compound; symmetry; system; theory; remark; ΔH_f [eV atom⁻¹]; measured
Mg2Cd3HgTe6; C2; -; r2SCAN meta-GGA; -; -0.66; -
TaSiAs; P4/nmm; -; r²SCAN+rVV10; doubtful: it includes the strain energy of another functional's geometry; -0.56; -
TaNb5As3P3; Cm; -; MACE-MPA-0 (machine-learned potential); -; -0.79; -
Sc2Ge2Se5; P-3m1; 2D sheet, 1-layer slab; rVV10; -; -0.97; -
MnNbBr6; P-31m; -; rev-vdW-DF2; -; -1.07; -
HfSnN2Cl2; -; sheet; DFT (PBEsol); -; -1.08; -
In3P2As; Imm2; -; PBE+D3(BJ); doubtful: it includes the strain energy of another functional's geometry; -0.18; -
NaLiAl2Se4; C2221; -; DFT (PBEsol); -; -0.99; -
Ga3FeO6; R3; -; SCAN; doubtful: it includes the strain energy of another functional's geometry; -1.97; -
TaWCN; Pmm2; -; SevenNet-0 (machine-learned potential); -; -0.41; -
ScVTe10; Amm2; sheet, 1 layer; MACE-MPA-0 (machine-learned potential); doubtful: it includes the strain energy of another functional's geometry; -0.34; -
B6N3As2P; Cm; -; DFT (PBEsol); -; -0.19; -
Ta3NbP4; C2; -; DFT (PBEsol); -; -1.04; -
BiSbTe3; P2/m; -; SCAN; doubtful: it includes the strain energy of another functional's geometry; -0.12; -
In2GaAl3Sb6; Cm; -; DFT-LDA; doubtful: it includes the strain energy of another functional's geometry; -0.11; -
Zr3CN2; P-3m1; -; PET-OMAD-S (machine-learned potential); -; -1.67; -
FeB-type TiSi; Pnma; -; DFT-LDA; -; -0.85; formation enthalpy -39.2 kcal/mol (orthorhombic)
GeSiO4; I4_1md; -; MACE-MPA-0+D3(BJ) (machine-learned potential); -; -2.38; -
Sn3GeS6Se2; C2/m; -; DFT (PBE); -; -0.39; -
LiCuInGaO4; P3m1; -; DFT (PBE); -; -1.41; -
Ba2SrZr2Nb2O12; R-3m; -; DFT (PBE); doubtful: it includes the strain energy of another functional's geometry; -3.00; -
AlGa3Te2Se2; P3m1; -; PBE+D3(BJ); -; -0.43; -
H4MnO2Br2; C2/m; -; r2SCAN meta-GGA; not the ground state; -1.17; -
Ti3Al2N5; C2/m; -; r2SCAN meta-GGA; -; -1.64; -